Computed values

* threefold-coordinated Ge atom bonded to two Ge and one O, close to the GeO₂/Ge(001) interface, 0.9 Å into the Ge from interface 1, total charge 0, reaction: Ge• + NH3 → Ge-NH2 + H: LC-ωPBE (remark: one path at one site in one model; the dangling bond's spin starts on another atom; the bonds that change differ from those named; the released atom ends up bonded, not free; not checked against measurements) IS energy referenced to the separated reactants, neutral dangling bond and gas-phase NH₃ -0.53 eV, E_TS − E(DB⁰) − E(NH₃, gas) 1.31 eV, E_FS relative to neutral DB + NH₃(g) 0.69 eV
* monoclinic HfO2 (P21/c), As on O's site, threefold O site, charge +5, As relaxed off the site, like an interstitial beside a vacancy, no free-carrier scattering, 1e20 defects/cm³: PBEsol (partly with r2SCAN force constants) + T-matrix and Boltzmann transport (remark: the same calculation in r2SCAN missed its lab check on dopants that give free carriers; the defect's scattering is probably a little low; the host's anharmonic force constants fit less well than usual) average phonon-defect scattering rate at 1.5 THz due to force-constant changes only 19 ns⁻¹, average phonon-defect scattering rate at 2 THz due to force-constant changes only 120 ns⁻¹, average phonon-defect scattering rate at 3 THz due to force-constant changes only 150 ns⁻¹, average phonon-defect scattering rate at 4 THz due to force-constant changes only 160 ns⁻¹, average phonon-defect scattering rate at 6 THz due to force-constant changes only 180 ns⁻¹, average phonon-defect scattering rate at 8 THz due to force-constant changes only 190 ns⁻¹
* hafnon (hafnium silicate), P at the Si position complexed with Ti at the Hf position, in its lowest form at each charge: DD-r2SCAN (remark: not checked against measurements) Ω_rel for q = +1 with E_F at the valence-band maximum -8.7 Å3, relaxation volume in charge state +1 with the Fermi level at the conduction band minimum -4.8 Å3, dE_f/dε_∥ ((001) biaxial strain, tension positive, charge state +1, E_F = E_VBM) 192 meV/%, minimum ∂E_form/∂ε over orientations, uniaxial tension along [100] with lateral relaxation, charge state +1, Fermi level at E_v 87 meV/%, max. dE_f/dε over orientations (uniaxial stress ∥ [100], tensile ε > 0, q = +1, E_F = E_VBM) 95 meV/%
* amorphous In-Ga-Zn-O (In:Ga:Zn = 1:2:1), Ga atom (bonded to 5 O; 2.96 Å from the defect) at an O vacancy holding two H (charge 0; as two H on metals; the missing O was bonded to 2 In, 1 Ga and 1 Zn; nearest metals Zn at 2.1 Å, In at 2.2 Å, Ga at 2.3 Å, In at 2.4 Å and In at 3.3 Å): r2SCAN meta-GGA (remark: not checked against measurements; a learned potential made the glass; with the core hole its sign may differ) initial-state Ga 1s core-level binding energy shift relative to the Ga average in the defect-free film 0.00 eV, initial-state gallium 1s core-electron binding energy minus that of the same atom without the defect 0.13 eV
* wurtzite aluminum nitride, Sc at the Al position complexed with interstitial N, charge -1, atom: Al with 5 N at 1.88 to 1.93 Å, 1.9 Å from the defect: r2SCAN meta-GGA QTAIM atomic charge of Al in the ground state 2.42 e, Bader charge difference Δq of Al (defective minus pristine crystal) 0.02 e
* ruthenium (#225), in shear on (001) along [110], other stresses relaxed: r2SCAN meta-GGA (remark: past the first instability in r2SCAN) τ_true at shear strain γ = 7% 17.6 GPa, τ_true at shear strain γ = 10.5% 24.9 GPa, τ_true at shear strain γ = 14% 30.7 GPa, τ_true at shear strain γ = 17.5% 34.9 GPa, τ_true at shear strain γ = 21% 36.8 GPa, τ_true at shear strain γ = 24.5% 35.8 GPa
* diamond cubic silicon (#227), Ga at a substitutional site complexed with Pt at a substitutional site, charge 0, spin 1/2, about Cs symmetry, nucleus: Si with 4 Si at 2.35 to 2.36 Å, 5.88 Å from the atom with the most spin, mean of 2 alike: DD-PBE0 on HSE06 geometries net spin within the atom's Voronoi cell 0.029 electrons
* chlorinated α-Al₂O₃(0001) surface with 5.1 nm⁻² terminal Cl and 5.1 nm⁻² bridging OH, surface Al atom (bonded to 3 O, and to N of the adsorbate; 2.2 Å below the adsorbate-free surface's top heavy atom) beside the adsorbed product of the step O-H* + Zr(NMe2)4 → O-Zr(NMe2)3* + HNMe2, coverage 0.73 per nm²: HSE06 ΔSCF on r2SCAN+rVV10 geometries (remark: its lab check passed, but had no case like this; the product may have lower forms) XPS chemical shift of Al 2p3/2 from the substrate component -0.24 eV
* a-As₂Se₃, reaction Se-Se + HF → Se-F + H-Se of one molecule with one Se-Se bond, at one 2.37 Å bond picked as typical, with the attacked Se bonded to 1 Se and 1 As, and the leaving Se to 1 Se and 1 As at an angle of 90° to the bond, before the molecule comes: r2SCAN+rVV10 (remark: a learned potential made the glass) partial charge of the attacked selenium from Bader analysis -0.18 e, atoms-in-molecules (AIM) net charge of the leaving selenium -0.18 e
* ScI₃* → ScI₂* + I* on Al/Sc-terminated Al₃Sc(111) with 5.2 preadsorbed C₂H₅ per nm², 1.16 nm² cell: rev-vdW-DF2 (remark: this method missed its lab check on clean surfaces' barriers; the layer rearranges into a higher form than its reference, and a lower one may exist; getting through the layer probably has a higher barrier; only an estimate, as no saddle converged; it binds differently on the clean surface) TS energy shift, covered minus clean surface, gas-referenced 2.62 eV
* amorphous In-Zn oxide (In:Zn = 2:1), In atom (with a share of the trapped electrons; neighbours O at 2.05, 2.08 and 2.14 Å; nearest metal In at 2.78 Å; 5.04 Å from the defect) at interstitial H (charge -1; as a hydroxyl; nearest metals Zn at 2.4 Å, In at 2.5 Å, Zn at 2.8 Å, Zn at 2.8 Å and Zn at 2.9 Å): r2SCAN meta-GGA (remark: such values missed their lab check, which had only other elements; a learned potential made the glass; it may ionize in a larger cell; metals trap two of the electrons, and in HSE06 such forms are almost never as stable as charge +1; includes a lasting rearrangement of the glass) quadrupole coupling constant C_Q of ¹¹⁵In -200 MHz, electric field gradient asymmetry parameter 0.88
* Cu replacing Ga, plus added H, near the interface of an amorphous SiO₂ layer on amorphous InGaZnO₄, 2.8 Å into the amorphous InGaZnO4 from interface 1: HISS (remark: one site in one model; the glass itself may hold the carrier; involves a charge at which the stack's own anions bond to each other; a broken-symmetry spin state; not checked against measurements) Fermi level above the amorphous InGaZnO₄ VBM at which charge states +3 and +2 have equal formation energy 0.40 eV
* gaseous ScCl2(NMe2), name: dichloro(dimethylamido)scandium: binary-encounter-Bethe (BEB) theory on Hartree-Fock orbitals with an ωB97M-V threshold (remark: not checked against measurements) σ_max (total electron-impact ionization) 17.0 Å², energy of the electron-impact ionisation cross-section maximum 74 eV
* OH-terminated α-cristobalite SiO₂(101) with 4.9 OH nm⁻² as single silanols, reaction O-AlEt2* + H2O2 → O-AlEt(OOH)* + C2H6 (co-reactant's ligand exchange; following O-H* + AlEt3 → O-AlEt2* + C2H6; the grafted Al is bonded to one O and one OH of the surface), 1.63 nm² cell: HSE06-D3(BJ)//r2SCAN+rVV10 position of the reacted slab's lowest empty electronic state relative to E_vac after release of any product gas -1.95 eV
* 4H-SiC (P63mc), Ge on Si's site next to O on C's site, in its lowest form at each charge: HSE06 hybrid DFT (remark: its two charges lie on unlike sites or axes; not checked against measurements) defect level E(+1/0) − E_v, hydrostatic strain with ΔV/V₀ = -1.5% 2.210 eV, defect level E(+1/0) − E_v, hydrostatic strain with ΔV/V₀ = +1.5% 2.148 eV, thermodynamic transition level ε(+1/0) relative to the valence band maximum under -2% biaxial strain in the (001) plane 1.998 eV, thermodynamic transition level ε(+1/0) relative to the valence band maximum under +2% biaxial strain in the (001) plane 2.139 eV, ε(+1/0) − E_VBM for the lowest-energy orientation under [100] uniaxial stress at -1% strain 2.023 eV, ε(+1/0) − E_VBM for the lowest-energy orientation under [100] uniaxial stress at +1% strain 2.117 eV
* rock salt-type GaN:Li,Si (4.17% Li, 8.33% Si, relative to all cations), stress-free, one quasi-random Ga42Si4Li2N48 cell: HSE06 on r2SCAN+rVV10 geometries (remark: the same calculation in r2SCAN+rVV10 missed its lab check) relative energy with respect to the wurtzite phase 877.2 meV per formula unit